{"formula": "FrLiMgTe2", "sg": "I-4m2", "case": "neutral Li vacancy, 25-atom cell", "xc": "r²SCAN", "net spin magnetisation per cell [Bohr magnetons]": 1, "maximum local spin moment [Bohr magnetons]": 0.108}
{"formula": "Sn4Ge3Si5", "sg": "P3m1", "case": "substitutional As on the Si site (site 5 of 5), 1 out of 15", "xc": "r²SCAN+rVV10", "remark": "doubtful", "net spin magnetisation per cell [Bohr magnetons]": 0.319, "maximum local spin moment [Bohr magnetons]": 0.027}
{"formula": "CaMn2NAs", "sg": "Cmcm", "case": "neutral vacancy on the As sublattice, supercell of 30 atoms", "xc": "r²SCAN+rVV10", "net spin magnetisation per cell [Bohr magnetons]": 1, "maximum local spin moment [Bohr magnetons]": 3.464}
{"formula": "MgMnC2O6", "sg": "R-3", "case": "substitutional Fe on the Mn site, 1 out of 4", "xc": "r²SCAN+rVV10", "net spin magnetisation per cell [Bohr magnetons]": 19, "maximum local spin moment [Bohr magnetons]": 4.434}
{"formula": "Ru5Co", "sg": "P-3m1", "case": "Ni substituting for Co, 16.7% Ni", "xc": "HSE06", "remark": "doubtful", "net spin magnetisation per cell [Bohr magnetons]": 12.4}
{"formula": "K2MnCl6", "sg": "Fm-3m", "case": "substitutional S on the Cl site, 1 out of 24", "xc": "HSE06", "net spin magnetisation per cell [Bohr magnetons]": 13, "maximum local spin moment [Bohr magnetons]": 3.276}
{"formula": "In7GaAs6Sb2", "sg": "Pm", "case": "neutral vacancy on the In sublattice (site 2 of 7), supercell of 32 atoms", "xc": "PBEsol", "remark": "doubtful", "net spin magnetisation per cell [Bohr magnetons]": 0.460, "maximum local spin moment [Bohr magnetons]": 0.038}
{"formula": "ScCu4Ga3O8", "sg": "P2/m", "case": "substitutional Cd on the Ga site (site 3 of 3), 1 out of 6", "xc": "r²SCAN", "net spin magnetisation per cell [Bohr magnetons]": 1, "maximum local spin moment [Bohr magnetons]": 0.127}
{"formula": "ZnVO3", "sg": "Cmcm", "case": "substitutional P on the O site (4-fold site), 1 out of 18", "xc": "PBEsol", "net spin magnetisation per cell [Bohr magnetons]": 5, "maximum local spin moment [Bohr magnetons]": 0.693}
{"formula": "KLiCu2Cl4", "sg": "I222", "case": "neutral vacancy on the Cl sublattice, supercell of 32 atoms", "xc": "PBEsol", "net spin magnetisation per cell [Bohr magnetons]": 1}
{"formula": "CsFe2S3", "sg": "C2/m", "case": "neutral vacancy on the S sublattice (6-fold site), supercell of 24 atoms", "xc": "r²SCAN", "net spin magnetisation per cell [Bohr magnetons]": 0.000, "maximum local spin moment [Bohr magnetons]": 2.858}
{"formula": "Rb2CrH5", "sg": "P4/mmm", "case": "neutral vacancy on the Rb sublattice, supercell of 32 atoms", "xc": "r²SCAN+rVV10", "remark": "not the ground state", "net spin magnetisation per cell [Bohr magnetons]": 11, "maximum local spin moment [Bohr magnetons]": 2.206}
{"formula": "In3AlAs2Sb2", "sg": "Pmm2", "case": "neutral In-on-Sb antisite (next to 4 In), supercell of 32 atoms", "xc": "HSE06", "remark": "doubtful", "net spin magnetisation per cell [Bohr magnetons]": 0.000}
{"formula": "In7AlN8", "sg": "P3m1", "case": "neutral In vacancy (site 3 of 7), 48-atom cell", "xc": "MS-PBEl", "net spin magnetisation per cell [Bohr magnetons]": 3.099, "maximum local spin moment [Bohr magnetons]": 0.564}
{"formula": "B1 BaO", "case": "substitutional Zr on the Ba site, 1 out of 16", "xc": "HSE06", "remark": "doubtful", "net spin magnetisation per cell [Bohr magnetons]": 0.250, "maximum local spin moment [Bohr magnetons]": 0.005}
{"formula": "alpha-PbO2-type GeO2", "sg": "Pbcn", "case": "B substituting for Ge, 1 in 8", "xc": "r²SCAN", "net spin magnetisation per cell [Bohr magnetons]": 1, "maximum local spin moment [Bohr magnetons]": 0.548}
{"formula": "Na2AgSbBr6", "sg": "R3", "case": "neutral vacancy on the Br sublattice (site 2 of 2), supercell of 30 atoms", "xc": "AM05", "net spin magnetisation per cell [Bohr magnetons]": 1, "maximum local spin moment [Bohr magnetons]": 0.684}
{"formula": "Rb2KVOF5", "sg": "I4mm", "case": "substitutional Na on the Rb site, 1 out of 6", "xc": "BLYP", "net spin magnetisation per cell [Bohr magnetons]": 3, "maximum local spin moment [Bohr magnetons]": 0.973}
{"formula": "SrBi2O4", "sg": "C2/m", "case": "substitutional Cd on the Bi site (site 1 of 2), 1 out of 8", "xc": "PBEsol+SOC", "net spin magnetisation per cell [Bohr magnetons]": 0.997, "maximum local spin moment [Bohr magnetons]": 0.408, "largest single-atom μ_orb (magnitude) [Bohr magnetons]": 0.002}
{"formula": "K2Li3I5", "sg": "C2/m", "case": "substitutional Zn on the Li site (4-fold site), 1 out of 9", "xc": "PBEsol+D3(BJ)", "net spin magnetisation per cell [Bohr magnetons]": 1, "maximum local spin moment [Bohr magnetons]": 0.325}
{"formula": "RbKSn2Bi2", "sg": "P3m1", "case": "neutral vacancy on the Bi sublattice (site 1 of 2), supercell of 24 atoms", "xc": "HSE06", "remark": "doubtful", "net spin magnetisation per cell [Bohr magnetons]": 1}
{"formula": "Hf3ZrO8", "sg": "I-42m", "case": "neutral vacancy on the Hf sublattice (site 1 of 2), supercell of 24 atoms", "xc": "LDA", "net spin magnetisation per cell [Bohr magnetons]": 4, "maximum local spin moment [Bohr magnetons]": 0.664}
{"formula": "ScAl5N6", "sg": "P3m1", "case": "substitutional Ge on the Al site (site 1 of 5), 1 out of 20", "xc": "r²SCAN+D3(BJ)", "net spin magnetisation per cell [Bohr magnetons]": 1, "maximum local spin moment [Bohr magnetons]": 0.083}
{"formula": "BiRhF6", "sg": "R-3", "case": "Pt substituting for Rh, 1 in 4", "xc": "PBEsol", "net spin magnetisation per cell [Bohr magnetons]": 1, "maximum local spin moment [Bohr magnetons]": 0.568}